rVV10 predicts that MnPS4 (space group C2/m) has a net magnetic moment of 0.7 μB per atom.
PBEsol predicts that tetragonal MnFe (space group P4/nmm) ((001) in-plane biaxial strain of +1.5%) has a calculated band gap of 0.0 eV.